Simulation summary

When LuFeNiB2C (I-4m2) is calculated with SCAN (remark: doubtful: it includes the strain energy of another functional's geometry), the energy of mixing from LuNi2B2C and LuFe2B2C in the I4/mmm structure is 39.57 meV/atom.